| Crystal | Case | Theory | Remark | Bond distance R(O–H) [Å] | Shortest O–La bond length [Å] | Largest bonded O–La distance [Å] | O–Al bond length to the adsorbate [Å] | H···acceptor distance of the hydrogen bond donated to O [Å] |
|---|---|---|---|---|---|---|---|---|
| hydroxylated hexagonal La2O3(0001), with 10.0 OH per nm² | surface O atom (bonded to H and 2 La, and to Al of the adsorbate; donating an H bond to O; 0.1 Å above the adsorbate-free surface's top heavy atom) beside the adsorbed product of the step O-H* + AlMe2(OiPr) → O-AlMe(OiPr)* + CH4, coverage 0.83 per nm² | r²SCAN+rVV10 | one of several forms of this termination; the surface is metastable, as it has a lower form; the product may have lower forms | 0.98 | 2.59 | 2.75 | 1.80 | 1.84 |